DFT results

We ran r2SCAN+rVV10 on C18H12CrN3O2 [No. 2] and found that its mean Bader basin volume (N) is 15.5 Å³, its mean Bader basin volume (H) is 6.4 Å³, its mean Bader basin volume (Cr) is 8.2 Å³, its mean Bader basin volume (C) is 10.0 Å³ and its mean Bader basin volume (O) is 15.1 Å³.

We ran r2SCAN+rVV10 on PdZr2Te4 [C2/m] and found that its bulk modulus is 61 GPa.

When La2NiOsO6 [No. 148] is calculated with r2SCAN+U shifted to the HSE06 gap, the refractive index at long wavelengths is 2.38, the electronic permittivity is 5.65, the refractive index at 589 nm is 2.20, the birefringence at long wavelengths is 0.006, the birefringence at 589 nm is 0.023 and the onset of direct absorption at 1 per μm is 1.96 eV.

We ran DFT-r2SCAN on KErP2S7 [P21/c] and found that its volume is 24.1 Å³/atom.

We ran DFT-r2SCAN on MnFe4Ga [No. 2] and found that its mean Bader basin volume (Mn) is 12.0 Å³, its mean Bader basin volume (Fe) is 12.3 Å³ and its mean Bader basin volume (Ga) is 14.0 Å³.

We ran DFT-r2SCAN on KZn4AsP2 [No. 166] and found that its volume is 20.6 Å³/atom.

When ScCo2RhC [No. 123] is calculated with DFT-r2SCAN, the colour CIELAB (L*) is 76, the colour CIELAB (a*) is 0.00, the colour CIELAB (b*) is 0.00 and the colour CIELAB (C*) is 0.00.

We ran DFT-r2SCAN on Mg8Ni2In [No. 12] and found that its mean Bader charge (Mg) is 1.38 e, its mean Bader charge (Ni) is -4.10 e and its mean Bader charge (In) is -2.85 e.

We ran DFT-HSE06 on CeCl2F2 [No. 65] and found that its calculated least direct gap is 2.27 eV, its calculated band gap with spin-orbit coupling is 2.04 eV and its calculated least direct gap with spin-orbit coupling is 2.20 eV.

We ran DFT-r2SCAN on KCr3Se3 [No. 176] and found that its electron mass (in the ab plane) is 6.2 m_e and its electron mass (along c) is 0.42 m_e.

When LaZnGe [No. 194] is calculated with DFT-r2SCAN, the energy of formation is -0.80 eV/atom.

When TiSn2V2S6 [No. 12] is calculated with DFT-r2SCAN, the plasma frequency is 1.60 eV, the rms Fermi velocity is 2.79 ×10⁵ m/s, the resistivity times mean free path is 62.7 ×10⁻¹⁶ Ω m², the lowest plasma frequency is 0.70 eV, the highest plasma frequency is 2.58 eV and the resistivity times mean free path along best axis is 27.1 ×10⁻¹⁶ Ω m².

When Nb4NiBi2 [I4/mcm] is calculated with DFT-r2SCAN, the interband ε2 (3 eV) is 20 and the interband ε2 (5 eV) is 12.

We ran DFT-r2SCAN on RuSeS [No. 198] and found that its shear modulus is 115 GPa, its Young's modulus is 281 GPa, its Poisson ratio is 0.22, its density is 7.21 g/cm³, its hydrostatic bulk modulus is 164 GPa and its universal anisotropy index is 0.35.

When Na2Ni(SeO4)2·2H2O [P-1] is calculated with r2SCAN+U, the bulk over shear modulus is 1.90, the longitudinal sound speed is 4.92 km/s, the transverse sound speed is 2.74 km/s, the mean sound speed is 3.05 km/s, the Debye temperature is 412 K and the minimum lattice thermal conductivity is 1.2 W/(m K).

When NiCr5O9 [No. 147] is calculated with r2SCAN+U, the hole mass (in the ab plane) is 13 m_e.